Simulation summary

r2SCAN+rVV10 predicts that monoclinic C15H14N2O4 [C2/c] has a number of 2p electrons per nitrogen atom in filled states of 3.6 and a barycentre of the filled part of the N 2p band referenced to the valence band edge Ev of -3.10 eV.
r²SCAN predicts that Co5Ir [C2/m] has a number of 3d electrons per cobalt atom in filled states of 7.7, a band center ε_3d − EF of occupied Co states of -3.30 eV, a number of 5d electrons per iridium atom in filled states of 8.1 and a band center ε_5d − EF of occupied Ir states of -3.63 eV.
r²SCAN predicts that monoclinic In3Au2Y2 [C2/m] has a number of 5p electrons per indium atom in filled states of 2.4 and a band center ε_5p − EF of occupied In states of -3.07 eV.
r²SCAN predicts that Y3Mg3AuAl2 [P-62m] has a number of 4d electrons per yttrium atom in filled states of 2.2, a band center ε_4d − EF of occupied Y states of -1.47 eV, a number of 5d electrons per gold atom in filled states of 9.7, a band center ε_5d − EF of occupied Au states of -4.96 eV, a number of 3p electrons per aluminum atom in filled states of 2.9 and a band center ε_3p − EF of occupied Al states of -1.46 eV.
r²SCAN predicts that tetragonal FeW4Nb5 [P4/mmm] has a number of 4d electrons per niobium atom in filled states of 4.3, a band center ε_4d − EF of occupied Nb states of -2.27 eV, a number of 5d electrons per tungsten atom in filled states of 4.9, a band center ε_5d − EF of occupied W states of -2.10 eV, a number of 3d electrons per iron atom in filled states of 6.7 and a band center ε_3d − EF of occupied Fe states of -2.25 eV.
r²SCAN gives orthorhombic Ru6LaCaB4 [Pmmm] a number of 2p electrons per boron atom in filled states of 2.4 and a band center ε_2p − EF of occupied B states of -3.69 eV.
r2SCAN+U gives MnIn(BF4)F2 [C2] a number of 2p electrons per boron atom in filled states of 0.8, a barycentre of the filled part of the B 2p band referenced to the valence band edge Ev of -8.25 eV, a number of 2p electrons per fluorine atom in filled states of 5.6 and a barycentre of the filled part of the F 2p band referenced to the valence band edge Ev of -5.27 eV.
r²SCAN predicts that tetragonal TiGaSbO6 [P42nm] has a number of 4s electrons per gallium atom in filled states of 0.5, a barycentre of the filled part of the Ga 4s band referenced to the valence band edge Ev of -6.28 eV, a number of 4p electrons per gallium atom in filled states of 0.7, a barycentre of the filled part of the Ga 4p band referenced to the valence band edge Ev of -4.22 eV, a number of 3d electrons per titanium atom in filled states of 1.9 and a barycentre of the filled part of the Ti 3d band referenced to the valence band edge Ev of -3.59 eV.
r2SCAN+rVV10 gives C20H44N4NiO4P2S4 [P-1] a number of 2p electrons per carbon atom in filled states of 2.9, a barycentre of the filled part of the C 2p band referenced to the valence band edge Ev of -5.75 eV, a number of 3p electrons per phosphorus atom in filled states of 1.3, a barycentre of the filled part of the P 3p band referenced to the valence band edge Ev of -6.94 eV, a number of 2p electrons per oxygen atom in filled states of 4.4 and a barycentre of the filled part of the O 2p band referenced to the valence band edge Ev of -5.45 eV.
r²SCAN predicts that Ti5NbSn3 [P63/mcm] has a number of 5p electrons per tin atom in filled states of 3.1 and a band center ε_5p − EF of occupied Sn states of -3.34 eV.
r2SCAN+rVV10 predicts that C24H10F10Hg [P-1] has a number of 2p electrons per fluorine atom in filled states of 5.3 and a barycentre of the filled part of the F 2p band referenced to the valence band edge Ev of -6.35 eV.
r²SCAN gives CaLaMg2Ag4 [R-3m] a number of 5d electrons per lanthanum atom in filled states of 2.9, a band center ε_5d − EF of occupied La states of -1.83 eV, a number of 4f electrons per lanthanum atom in filled states of 0.1, a band center ε_4f − EF of occupied La states of -2.21 eV, a number of 4d electrons per silver atom in filled states of 9.8 and a band center ε_4d − EF of occupied Ag states of -5.01 eV.
r²SCAN gives tetragonal Rh2TbGe2 [I4/mmm] a number of 4p electrons per germanium atom in filled states of 2.8 and a band center ε_4p − EF of occupied Ge states of -3.99 eV.
r²SCAN gives orthorhombic PdCuSbSe3 [P212121] a number of 3d electrons per copper atom in filled states of 9.7, a barycentre of the filled part of the Cu 3d band referenced to the valence band edge Ev of -2.03 eV, a number of 4d electrons per palladium atom in filled states of 9.0, a barycentre of the filled part of the Pd 4d band referenced to the valence band edge Ev of -2.83 eV, a number of 5s electrons per antimony atom in filled states of 1.9 and a barycentre of the filled part of the Sb 5s band referenced to the valence band edge Ev of -8.77 eV.
r2SCAN+rVV10 predicts that monoclinic ThCe2Ca3As6 [C2/m] has a number of 5d electrons per cerium atom in filled states of 2.3, a number of 4f electrons per cerium atom in filled states of 1.0, a barycentre of the filled part of the Ce 4f band referenced to the valence band edge Ev of -0.53 eV, a number of 6d electrons per thorium atom in filled states of 2.5, a number of 5f electrons per thorium atom in filled states of 0.5 and a barycentre of the filled part of the Th 5f band referenced to the valence band edge Ev of -0.83 eV.
r²SCAN predicts that orthorhombic GaZn6Mn [Amm2] has a number of 3d electrons per manganese atom in filled states of 5.8, a band center ε_3d − EF of occupied Mn states of -3.03 eV, a number of 3d electrons per zinc atom in filled states of 10, a band center ε_3d − EF of occupied Zn states of -7.89 eV, a number of 4s electrons per gallium atom in filled states of 1.6 and a band center ε_4s − EF of occupied Ga states of -6.89 eV.
r2SCAN+rVV10 predicts that rhombohedral BiTl2CsBr6 [R3] has a number of 5p electrons per cesium atom in filled states of 6.0, a barycentre of the filled part of the Cs 5p band referenced to the valence band edge Ev of -7.14 eV, a number of 6s electrons per thallium atom in filled states of 2.0, a barycentre of the filled part of the Tl 6s band referenced to the valence band edge Ev of -3.39 eV, a number of 6p electrons per thallium atom in filled states of 0.8 and a number of 6s electrons per bismuth atom in filled states of 2.0.
r²SCAN gives tetragonal Fr3TeF8 [I-42m] a number of 5s electrons per tellurium atom in filled states of 1.4, a barycentre of the filled part of the Te 5s band referenced to the valence band edge Ev of -9.47 eV, a number of 5p electrons per tellurium atom in filled states of 1.3, a barycentre of the filled part of the Te 5p band referenced to the valence band edge Ev of -6.59 eV, a number of 2p electrons per fluorine atom in filled states of 5.6 and a barycentre of the filled part of the F 2p band referenced to the valence band edge Ev of -3.79 eV.
r²SCAN gives La11Ni4Sn6 [C2/m] a number of 5d electrons per lanthanum atom in filled states of 2.1, a band center ε_5d − EF of occupied La states of -1.68 eV, a number of 4f electrons per lanthanum atom in filled states of 0.1, a band center ε_4f − EF of occupied La states of -1.28 eV, a number of 3d electrons per nickel atom in filled states of 8.8 and a band center ε_3d − EF of occupied Ni states of -1.72 eV.
r2SCAN+U predicts that rhombohedral V3ZnCs2F12 [R-3m] has a number of 2p electrons per fluorine atom in filled states of 5.7 and a band center ε_2p − EF of occupied F states of -6.38 eV.
r²SCAN predicts that K2PbSi4O10 [P-1] has a number of 3p electrons per silicon atom in filled states of 0.9, a barycentre of the filled part of the Si 3p band referenced to the valence band edge Ev of -5.40 eV, a number of 2p electrons per oxygen atom in filled states of 5.2 and a barycentre of the filled part of the O 2p band referenced to the valence band edge Ev of -3.44 eV.
r²SCAN predicts that tetragonal Al3InPt4Y2 [P-4m2] has a number of 4d electrons per yttrium atom in filled states of 1.9, a band center ε_4d − EF of occupied Y states of -2.69 eV, a number of 5d electrons per platinum atom in filled states of 9.0, a band center ε_5d − EF of occupied Pt states of -3.91 eV, a number of 5s electrons per indium atom in filled states of 1.0 and a band center ε_5s − EF of occupied In states of -6.53 eV.
r2SCAN+U gives orthorhombic CrSr2O4Cl [Pbcm] a number of 3d electrons per chromium atom in filled states of 3.9, a barycentre of the filled part of the Cr 3d band referenced to the valence band edge Ev of -4.91 eV, a number of 3p electrons per chlorine atom in filled states of 5.8, a barycentre of the filled part of the Cl 3p band referenced to the valence band edge Ev of -3.04 eV, a number of 2p electrons per oxygen atom in filled states of 5.0 and a barycentre of the filled part of the O 2p band referenced to the valence band edge Ev of -3.89 eV.
r2SCAN+rVV10 predicts that ZnMnTe2 [R3m] has a number of 5p electrons per tellurium atom in filled states of 5.0 and a barycentre of the filled part of the Te 5p band referenced to the valence band edge Ev of -2.39 eV.
r²SCAN gives orthorhombic InSc5 [Amm2] a number of 3d electrons per scandium atom in filled states of 1.8, a band center ε_3d − EF of occupied Sc states of -0.84 eV, a number of 5s electrons per indium atom in filled states of 1.3, a band center ε_5s − EF of occupied In states of -5.61 eV, a number of 5p electrons per indium atom in filled states of 2.7 and a band center ε_5p − EF of occupied In states of -1.99 eV.
r²SCAN predicts that RuRh7Pt4 [P-3m1] has a number of 4d electrons per ruthenium atom in filled states of 7.1, a band center ε_4d − EF of occupied Ru states of -3.23 eV, a number of 4d electrons per rhodium atom in filled states of 8.1, a band center ε_4d − EF of occupied Rh states of -3.01 eV, a number of 5d electrons per platinum atom in filled states of 8.9 and a band center ε_5d − EF of occupied Pt states of -3.84 eV.
r²SCAN predicts that Ba7Pd4Pt [Cm] has a number of 5p electrons per barium atom in filled states of 6.0, a band center ε_5p − EF of occupied Ba states of -14.03 eV, a number of 4d electrons per palladium atom in filled states of 9.7, a band center ε_4d − EF of occupied Pd states of -2.62 eV, a number of 5d electrons per platinum atom in filled states of 9.5 and a band center ε_5d − EF of occupied Pt states of -2.86 eV.
r²SCAN gives Rb2GeSi3O9 [P63/m] a number of 3p electrons per silicon atom in filled states of 0.9, a barycentre of the filled part of the Si 3p band referenced to the valence band edge Ev of -4.66 eV, a number of 2p electrons per oxygen atom in filled states of 5.2 and a barycentre of the filled part of the O 2p band referenced to the valence band edge Ev of -2.77 eV.
r2SCAN+U gives monoclinic Ce2Tl5F12 [C2/m] a number of 4f electrons per cerium atom in filled states of 0.9, a band center ε_4f − EF of occupied Ce states of -1.62 eV, a number of 2p electrons per fluorine atom in filled states of 5.5 and a band center ε_2p − EF of occupied F states of -4.30 eV.
r2SCAN+rVV10 gives monoclinic BiSnBa2As [P21/m] a number of 5p electrons per barium atom in filled states of 6.0, a band center ε_5p − EF of occupied Ba states of -13.98 eV, a number of 5s electrons per tin atom in filled states of 1.6, a band center ε_5s − EF of occupied Sn states of -7.34 eV, a number of 5p electrons per tin atom in filled states of 2.8 and a number of 6s electrons per bismuth atom in filled states of 1.8.
r²SCAN gives rhombohedral Pt12NiFe6 [R-3] a number of 3d electrons per iron atom in filled states of 6.5, a band center ε_3d − EF of occupied Fe states of -3.70 eV, a number of 3d electrons per nickel atom in filled states of 8.7, a band center ε_3d − EF of occupied Ni states of -1.92 eV, a number of 5d electrons per platinum atom in filled states of 9.0 and a band center ε_5d − EF of occupied Pt states of -3.68 eV.
r²SCAN gives orthorhombic Ir2RuSc3Ge3 [Amm2] a number of 3d electrons per scandium atom in filled states of 1.9, a band center ε_3d − EF of occupied Sc states of -2.31 eV, a number of 4d electrons per ruthenium atom in filled states of 7.5, a band center ε_4d − EF of occupied Ru states of -2.29 eV, a number of 5d electrons per iridium atom in filled states of 8.0 and a band center ε_5d − EF of occupied Ir states of -3.01 eV.